amorphous InGaZnO4 (cooled at 270 K/ps), O atom (bonded to 3 In and 1 Ga; 3.56 Å from the defect) at an O vacancy (charge +2; the missing O was bonded to 1 In, 1 Ga and 2 Zn; nearest metals In at 2.4 Å, Zn at 2.4 Å, Ga at 2.6 Å, Zn at 3.0 Å and Zn at 3.2 Å)
functional: r²SCAN
remark: not checked against measurements; a learned potential made the glass; without the cell's charged background, about 0.2 eV higher per unit of positive charge; with the core hole its sign may differ
initial-state O 1s core-level binding energy shift relative to the O average in the defect-free film: 0.20 eV
ΔEB(O 1s, initial state) with respect to the same site in the defect-free cell: 0.06 eV